Computed values

According to PBEsol, a single cobalt adatom at a close-packed step of Rh(100) (remark: the same calculation in r2SCAN+rVV10 missed its lab check on barriers) has a hopping barrier on the upper terrace of 0.925 eV, a hopping barrier along the step's foot of 0.779 eV, a barrier for descending the step by a hop, from its upper edge of 1.255 eV, a Ehrlich-Schwoebel barrier by a hop (descent saddle less terrace saddle) of 0.445 eV, a barrier for descending the step by exchange, from its upper edge of 0.995 eV and a Ehrlich-Schwoebel barrier by exchange (descent saddle less terrace saddle) of 0.185 eV.
At the PBEsol level, a lone Bi adatom at a square-microfaceted A step on Ir(111) (remark: the same calculation in r2SCAN+rVV10 missed its lab check on barriers) shows a hopping barrier on the upper terrace of 0.264 eV, a hopping barrier along the step's foot of 0.596 eV, a barrier for descending the step by a hop, from its upper edge of 0.201 eV and a Ehrlich-Schwoebel barrier by a hop (descent saddle less terrace saddle) of -0.086 eV.
At the r2SCAN+rVV10 level, Zr/Zr(0001), single adatom at a B-type step (remark: this method missed its lab check on barriers; the slab's magnetism may be an artefact) shows a hopping barrier on the upper terrace of 0.006 eV, a hopping barrier along the step's foot of 0.260 eV, a barrier for descending the step by a hop, from its upper edge of 1.414 eV, a Ehrlich-Schwoebel barrier by a hop (descent saddle less terrace saddle) of 1.236 eV, a barrier for descending the step by exchange, from its upper edge of 0.216 eV and a Ehrlich-Schwoebel barrier by exchange (descent saddle less terrace saddle) of 0.038 eV.
According to r2SCAN+rVV10, a single In adatom at a B step (with a triangular microfacet) of Ru(0001) (remark: this method missed its lab check on barriers; the slab's magnetism may be an artefact) has a hopping barrier on the upper terrace of 0.085 eV, a hopping barrier along the step's foot of 0.309 eV and a Ehrlich-Schwoebel barrier by a hop (descent saddle less terrace saddle) of 0.448 eV.
According to PBEsol, a single Cu adatom at an A step (with a square microfacet) of Hf(0001) (remark: the same calculation in r2SCAN+rVV10 missed its lab check on barriers) has a hopping barrier on the upper terrace of 0.154 eV, a hopping barrier along the step's foot of 0.440 eV, a barrier for descending the step by a hop, from its upper edge of 0.717 eV, a Ehrlich-Schwoebel barrier by a hop (descent saddle less terrace saddle) of 0.675 eV, a barrier for descending the step by exchange, from its upper edge of 0.778 eV and a Ehrlich-Schwoebel barrier by exchange (descent saddle less terrace saddle) of 0.736 eV.
According to r2SCAN+rVV10, a lone Nb adatom at a square-microfaceted A step on Cu(111) (remark: this method missed its lab check on barriers; the adatom is metastable, as it's lower once it enters or rearranges the surface) has a hopping barrier on the upper terrace of 0.054 eV, a hopping barrier along the step's foot of 0.258 eV, a barrier for descending the step by a hop, from its upper edge of 0.909 eV, a Ehrlich-Schwoebel barrier by a hop (descent saddle less terrace saddle) of 0.854 eV, a barrier for descending the step by exchange, from its upper edge of 0.245 eV and a Ehrlich-Schwoebel barrier by exchange (descent saddle less terrace saddle) of 0.191 eV.
At the RPBE level, a single Hf adatom at a close-packed step of fcc Co(100) (remark: the same calculation in r2SCAN+rVV10 missed its lab check on barriers; the adatom is metastable, as it's lower once it enters or rearranges the surface) shows a hopping barrier on the upper terrace of 0.467 eV, a hopping barrier along the step's foot of 0.202 eV, a barrier for descending the step by a hop, from its upper edge of 1.149 eV, a Ehrlich-Schwoebel barrier by a hop (descent saddle less terrace saddle) of 0.808 eV, a barrier for descending the step by exchange, from its upper edge of 0.515 eV and a Ehrlich-Schwoebel barrier by exchange (descent saddle less terrace saddle) of 0.173 eV.